Task: estimate the PBE result for WS2 (space group P31m).
Answer: formation energy -0.72 eV/atom
In the lab, WS2 (P63/mmc) shows a formation enthalpy of -62 kcal/mol (298 K).